formula  symmetry  functional  remark  enthalpy of formation [eV/atom]
GaAu2PtSc4  R-3m  LDA  doubtful: it includes the strain energy of another functional's geometry  -0.89
PbAl2BaO6  R-3  LDA  -  -2.70
HgNa2SiS3Se  Cm  HSE06  doubtful: it includes the strain energy of another functional's geometry  -0.82
Hg4MgSe2Te3  I-4m2  SevenNet-l3i5 (machine-learned potential)  -  -0.32